When HfTi2Mo2N5 (space group R-3m) is calculated with PET-OMat-S (machine-learned potential), the frequency of the lowest Γ-point optical mode (negative values denote imaginary frequencies) is 65.10 cm-1. We ran GGA-PBEsol on Mg3S2Te (space group P-3m1) (uniaxial [11-20] strain of -3%, laterally clamped) and found that its energy relative to the unstrained structure is 7.208 meV/atom and its uniaxial tensile stress (negative in compression) is -3.985 GPa. We ran HISS on Ta3Co4Ge2Si2 (space group Immm) (in the Zr3Co4Ge2Si2 lattice) and found that its density of states N(E) averaged over approximately EF ± 0.4 eV is 0.302 states/eV per atom. We ran r²SCAN on MgZnMo2O8 (space group P2) and found that its formation energy per atom is -2.28 eV atom⁻¹. We ran GGA-PBEsol on Sr2AuAsO6 (space group C2/m) (biaxial ε∥ = +1.5%, (010) plane) and found that its mean atomic volume is 13.4 Å³/atom. When Co3NiCu2 (space group Amm2) is calculated with r²SCAN, the net spin moment is 1.05 μB per atom. We ran SevenNet-l3i5 (machine-learned potential) on Nb3Co2NiSi3 (space group P3m1) (ε_[0001] = +1%, uniaxial) and found that its energy relative to the unstrained structure is 0.259 meV/atom and its uniaxial tensile stress (negative in compression) is 0.565 GPa. When Au2InAlSSe3 (space group P1) is calculated with GGA-PBEsol, the hole effective mass (harmonic mean over directions) is 0.414 m₀ and the median photon energy of the optical transitions is 4.117 eV.